Computed values

According to PET-OMat-S (machine-learned potential), B19 IrW (Pmma) (-0.75% (001) biaxial strain) has an elastic strain energy of 3.446 meV/atom and a ⟨σ∥⟩ (tension positive) of -4.958 GPa. According to DFT (PBEsol), B3 beryllium telluride (+0.75% (001) biaxial strain) has an elastic strain energy of 0.790 meV/atom and a ⟨σ∥⟩ (tension positive) of 0.784 GPa. According to PET-OMAD-S (machine-learned potential), antifluorite lithium oxide (-1% (001) biaxial strain) has an elastic strain energy of 1.094 meV/atom and a ⟨σ∥⟩ (tension positive) of -2.255 GPa. According to PBE+SOC, AlSb (aluminum antimonide) (+1.5% (001) biaxial strain) has an elastic strain energy of 3.187 meV/atom and a ⟨σ∥⟩ (tension positive) of 1.123 GPa.